Q: What does r²SCAN give for ordered Mg₀.₂₅Zn₀.₇₅Se (No. 121)?
A: The lattice thermal conductivity along the most conductive direction at 300 K (BTE, r2SCAN) is 12.94 W m-1 K-1.

Q: What does r²SCAN give for MgZnTeSe (No. 29) (temperature: 300)?
A: The lattice thermal conductivity along the most conductive direction at 300 K (BTE, r2SCAN) is 9.98 W m-1 K-1, the average lattice thermal conductivity κL at 300 K without isotope scattering (Boltzmann transport equation, r2SCAN) is 9.05 W m-1 K-1, the relative weight of four-phonon processes in the scattering of heat-conducting phonons at 300 K (r2SCAN Boltzmann transport) is 12.8 %, the phonon MFP at 50% of cumulative κL at 300 K from the Boltzmann transport equation with r2SCAN is 131.3 nm, the r2SCAN phonon thermal conductivity in the a direction at 300 K from Boltzmann transport theory is 8.34 W m-1 K-1 and the lattice thermal conductivity along the b axis at 300 K (BTE, r2SCAN) is 7.69 W m-1 K-1.

Task: estimate the r²SCAN result for Sc₂InO (No. 194) (temperature: 300) (remark: without scattering by electrons; metallic, and in good metals electrons carry most of the heat; the lattice part leaves out scattering by electrons, so may be too high).
Answer: lattice thermal conductivity along the most conductive direction at 300 K (BTE, r2SCAN) 11.30 W m-1 K-1, average lattice thermal conductivity κL at 300 K without isotope scattering (Boltzmann transport equation, r2SCAN) 9.98 W m-1 K-1, r2SCAN phonon thermal conductivity in the a direction at 300 K from Boltzmann transport theory 11.30 W m-1 K-1, lattice thermal conductivity along the b axis at 300 K (BTE, r2SCAN) 11.30 W m-1 K-1 and r2SCAN BTE lattice thermal conductivity along c at 300 K 7.30 W m-1 K-1

Q: What does r²SCAN give for Cu₂SiTe₂Se (No. 36)?
A: The lattice thermal conductivity along the most conductive direction at 300 K (BTE, r2SCAN) is 5.14 W m-1 K-1.

Q: What does r²SCAN give for SrMg₃SiN₄ (No. 88)?
A: The lattice thermal conductivity along the most conductive direction at 300 K (BTE, r2SCAN) is 3.64 W m-1 K-1.

Task: estimate the r2SCAN+rVV10 result for AsS₂ (No. 4).
Answer: lattice thermal conductivity along the most conductive direction at 300 K (BTE, r2SCAN) 2.37 W m-1 K-1

Task: estimate the r²SCAN result for ordered Cd₀.₈Zn₀.₂Te (No. 160).
Answer: lattice thermal conductivity along the most conductive direction at 300 K (BTE, r2SCAN) 3.96 W m-1 K-1

Task: estimate the r2SCAN+rVV10 result for AgCdInSe₃ (No. 8).
Answer: lattice thermal conductivity along the most conductive direction at 300 K (BTE, r2SCAN) 1.02 W m-1 K-1